We ran r2SCAN on ZnInAlO$_{4}$ (space group Imma) and found that its total magnetic moment per atom is 0.0 μB per atom.
When AgCuCdGeSe$_{4}$ (space group I$\bar{4}$) is calculated with r2SCAN+rVV10, the shear modulus of elasticity is 18 GPa and the modulus of elasticity is 49 GPa.
When V16Si7CO56 (space group R-3) is calculated with r2SCAN, the formation energy is -2.4 eV per atom.
When La$_{4}$Pd$_{3}$Cu (space group Pmm2) is calculated with r2SCAN, the D$_{calc}$ is 7.61 g/cc, the energy above the lowest-energy combination of other phases is 9 meV atom⁻¹, the crystal binding energy relative to isolated atoms is 4.65 eV per atom and the density of states at the Fermi level is 0.86 per eV per atom.